DFT results

fluorinated (-111) surface of monoclinic HfO<sub>2</sub> with 18.3 fluorine atoms per square nanometer, one impact of a neutral 5 eV Cl atom, normal incidence, aimed 0.1 Å from the highest Hf atom, on a line passing 0.54 Å from an F 1.8 Å above the top and 0.10 Å from an Hf at the top, slab at 0 K, at the moment of greatest force on the projectile
functional: r²SCAN molecular dynamics
remark: one trajectory, not a mean
projectile force F<sub>proj</sub>: 8.7 eV/Å
separation between the projectile and its nearest F neighbour: 1.75 Å
projectile depth coordinate measured from the host's highest atom (positive into the solid): -3.27 Å